Computed values

r2SCAN+rVV10 predicts that monoclinic ZrTeSeS (space group P2_1/m) has an incompressibility of 39 GPa.
r2SCAN predicts that trigonal PtPdMnO6 (space group P-31c) has an electric field gradient V_zz at Mn of 0.75 ×10²¹ V/m², a η of the EFG at Mn of 0.06, a Mn quadrupolar coupling constant C_Q (absolute value) of 5.96 MHz, a Mn NQR frequency ν_NQR (highest line) of 1.79 MHz, an electric field gradient V_zz at O of -15.3 ×10²¹ V/m² and a η of the EFG at O of 0.17.
r2SCAN+U shifted to the HSE06 gap gives orthorhombic VSrRbF6 (space group Imma) a n (E ∥ a, λ = 589 nm) of 1.44, a n_b(589 nm) of 1.48 and a c-axis refractive index at 589 nm of 1.48.
r2SCAN+rVV10 predicts that monoclinic C2H6N4S (space group C2/c) has a mean Bader atomic volume of carbon of 5.6 Å³, a mean Bader atomic volume of hydrogen of 3.0 Å³, a mean Bader atomic volume of nitrogen of 15.4 Å³ and a mean Bader atomic volume of sulfur of 29.3 Å³.
r2SCAN predicts that Fe3Rh4Zn (space group R-3m) has a number of electrons in occupied 3d states per Fe atom of 6.4, a DOS-weighted average of E − E_F over occupied Fe 3d states of -4.15 eV, a number of electrons in occupied 4d states per Rh atom of 8.5, a DOS-weighted average of E − E_F over occupied Rh 4d states of -3.12 eV, a number of electrons in occupied 3d states per Zn atom of 10 and a DOS-weighted average of E − E_F over occupied Zn 3d states of -7.34 eV.
r2SCAN gives ScAg4In (space group P6/mmm) a width of the hyperbolic region of 0.00 eV and an interband ε_2 averaged over 800–2500 nm of 36.
r2SCAN+rVV10 predicts that C7H9LiO9S (space group P-1) has a stiffness coefficient c45 of -4.0 GPa, a stiffness coefficient c46 of -4.6 GPa and a stiffness coefficient c56 of 2.6 GPa.
r2SCAN+U gives UVO5 (space group Pbcm) an incompressibility of 163 GPa.
r2SCAN predicts that monoclinic IrMg2Na3O6 (space group C2/m) has an E_above_hull of 1 meV atom⁻¹, a cohesive energy of the solid of 4.53 eV atom⁻¹, a density of 5.25 g/cm³ and a spin-orbit-corrected formation energy per atom of -1.976 eV atom⁻¹.
r2SCAN predicts that Ba2YZn6 (space group P6/mmm) has a CIELAB lightness L* of 82, a redness (a*) of 4, a CIELAB b* of 14 and a chroma in the CIE L*a*b* colour space of 15.
r2SCAN predicts that KAgGaF6 (space group C2) has a number of electrons in occupied 4p states per Ga atom of 0.5, a DOS-weighted average of E − E_VBM over occupied Ga 4p states of -4.20 eV, a number of electrons in occupied 2p states per F atom of 5.6 and a DOS-weighted average of E − E_VBM over occupied F 2p states of -2.94 eV.
r2SCAN shifted to the HSE06 gap predicts that Sb6O13 (space group P21/m) has a long-wavelength refractive index of 2.01, an optical permittivity ε_opt of 4.06, a refractive index n (λ = 589 nm) of 2.08, a double refraction at long wavelengths of 0.046, a refractive-index anisotropy at 589 nm of 0.055 and a V_d of 22.
r2SCAN+rVV10 gives rhombohedral Th2H2SeS2 (space group R-3m) a valence-band separation E_v1 − E_v2 of 0.00 eV.
r2SCAN gives W5P4 (space group I4/m) a CIELAB lightness L* of 76, a redness (a*) of 1, a CIELAB b* of 3 and a chroma in the CIE L*a*b* colour space of 3.
r2SCAN predicts that tetragonal AlPd4La2Ge3 (space group P-4m2) has an incompressibility of 116 GPa.
r2SCAN gives hexagonal SnInY4C2 (space group P-6m2) an average net Bader charge per Y atom of 1.72 e, an average net Bader charge per In atom of -1.16 e, an average net Bader charge per Sn atom of -1.12 e and an average net Bader charge per C atom of -2.31 e.